Q: What does r2SCAN+rVV10 give for Ba2LuInSe5 (Cmc21)?
A: The density ρ is 6.04 g/cm³, the energy above the convex hull of competing phases is -5 meV atom⁻¹ and the cohesive energy E_c is 4.70 eV atom⁻¹.